Computed values

Calculations on Sr2AgTcO6 (P21/c) with DFT-r2SCAN yield a r²SCAN bandgap excluding SOC of 0.63 eV.
Calculations on La6O8Se (R-3) with r2SCAN shifted to the HSE06 gap yield a direct absorption edge (α = 1 μm⁻¹) of 4.76 eV, a calculated absorption onset relative to the band gap of 0.27 eV, a direct absorption edge (α = 10 μm⁻¹) of 5.19 eV, a direct optical absorption coefficient α at λ = 589 nm of 0.00 per μm and an ideal PCE at 0.5 μm absorber thickness (direct transitions only) of 0.0 %.
With DFT-r2SCAN, we obtain for CuInGa (P4/nmm) an unscreened Drude plasma energy of 8.19 eV, a lowest of the three principal unscreened plasma energies of 8.00 eV, a lowest-energy plasmon of 12.98 eV, a plasmonic FOM (−Re ε/Im ε) at 633 nm of 0.17, a solar-weighted absorptance of an optically thick sample of 20 % and a fraction of daylight transmitted by a 10-nm-thick film of 10 %.
With r2SCAN shifted to the HSE06 gap, we obtain for ordered Hf0.5Zr0.5NiSn (Pm) a calculated absorption onset relative to the band gap of 0.71 eV, a direct absorption edge (α = 10 μm⁻¹) of 1.45 eV, a direct optical absorption coefficient α at λ = 589 nm of 45 per μm and an ideal PCE at 0.5 μm absorber thickness (direct transitions only) of 9.0 %.
With r2SCAN+rVV10, we obtain for 2H-chromium diselenide a nearest-neighbour Cr–Se distance of 2.47 Å.
With r2SCAN+rVV10, we obtain for 3R-tantalum carbosulfide (R-3m) an interband contribution to ε_2 at 3 eV of 10 and an interband contribution to ε_2 at 5 eV of 13.
With DFT-r2SCAN, we obtain for nickel subsulphide (P-421m) a nearest-neighbour Ni–S distance of 2.19 Å.
Calculations on Zn4P6N12S (I-43m) with DFT-r2SCAN yield a mean atoms-in-molecules (AIM) basin volume for Zn of 11.4 Å³, a mean atoms-in-molecules (AIM) basin volume for P of 3.4 Å³, a mean atoms-in-molecules (AIM) basin volume for N of 14.9 Å³ and a mean atoms-in-molecules (AIM) basin volume for S of 29.1 Å³.
With DFT-HSE06, we obtain for KTlIn2Cl4 (P2/m) a calculated bandgap of 2.5 eV.
Calculations on CuMgF5 (Immm) with DFT-r2SCAN yield an average volume per atom of 12 A^3/atom.
Calculations on Cs3PmU2S6 (C2/m) with r2SCAN+rVV10 yield a formation energy from the elements of -1.9 eV atom⁻¹.
With DFT-r2SCAN, we obtain for Sc2InN (P63/mmc) a Bader partial charge averaged over Sc sites of 1.59 e, a Bader partial charge averaged over In sites of -1.15 e and a Bader partial charge averaged over N sites of -2.03 e.
With DFT-r2SCAN, we obtain for SrPd2S3 (P41212) an E_above_hull of 97 meV atom⁻¹, an E_coh of 4.18 eV atom⁻¹ and a mass density of 4.76 g cm⁻³.
With r2SCAN+rVV10, we obtain for Ca5Sb2As2 (Cmce) a hole effective mass along c of 0.42 m₀, a hole effective mass along the b axis of 0.59 m₀ and a hole effective mass along a of 2.5 m₀.
With DFT-r2SCAN, we obtain for SrMgRhSn2 (P4/nmm) an electronic density of states N(E_F) with SO coupling of 0.43 per eV per atom.
Calculations on LuRu4B4 (I41/acd) with DFT-r2SCAN yield a N(E_F) of 0.78 per eV per atom.
With DFT-r2SCAN, we obtain for Pd6GaSb2 (P-62m) a Fermi-level DOS projected onto Pd 4d orbitals (per eV per Pd atom) of 0.11, a Fermi-level DOS projected onto Ga 4s orbitals (per eV per Ga atom) of 0.020, a Fermi-level DOS projected onto Ga 4p orbitals (per eV per Ga atom) of 0.11, a Fermi-level DOS projected onto Sb 5s orbitals (per eV per Sb atom) of 0.061 and a Fermi-level DOS projected onto Sb 5p orbitals (per eV per Sb atom) of 0.24.
With DFT-r2SCAN, we obtain for MgZn4Al2 (I4/mmm) a shortest Al–Al distance of 2.57 Å, a shortest Zn–Zn distance of 2.57 Å and a nearest-neighbour Mg–Zn distance of 2.85 Å.
Calculations on HfZrCu2Ga2 (P-6m2) with DFT-r2SCAN yield an interband contribution to ε_2 at 3 eV of 13 and an interband contribution to ε_2 at 5 eV of 11.
Calculations on YPd6Ge4 (P-6m2) with DFT-r2SCAN yield a Bader partial charge averaged over Y sites of 1.76 e, a Bader partial charge averaged over Pd sites of -0.41 e and a Bader partial charge averaged over Ge sites of 0.18 e.
Calculations on La3TeS2 (P-3m1) with r2SCAN+rVV10 yield an interband contribution to ε_2 at 0.5 eV of 80, an interband contribution to ε_2 at 0.75 eV of 25, an interband contribution to ε_2 at 1 eV of 11, an interband contribution to ε_2 at 1.25 eV of 6.7, an interband contribution to ε_2 at 1.5 eV of 4.2 and an interband contribution to ε_2 at 2 eV of 2.2.
Calculations on Au2SbSe (Cm) with DFT-r2SCAN yield an electronic density of states N(E_F) with SO coupling of 0.26 per eV per atom.
With DFT-r2SCAN, we obtain for Zr3FeZn (Fmmm) a formation energy from the elements of -0.1 eV atom⁻¹.
With r2SCAN+rVV10, we obtain for YGaF6 (C2/m) an electron effective mass parallel to the layers of 0.61 m₀, an electron DOS effective mass of 0.61 m₀, a 300 K effective density of conduction-band states N_C of 1.2e+19 per cm³, a CB1–CB2 separation of 1.73 eV, a hole mass of 2.8 m₀ and an in-plane hole effective mass of 12 m₀.